DFT results

According to PBEsol with the coupling to phonons, CaZr₃P₄ (R3̄m) has a Sommerfeld coefficient of 7.41 mJ/(mol K²).
According to DFT-PBEsol, LiBeSb (F4̄3m) has a formation energy per atom of -0.28 eV per atom.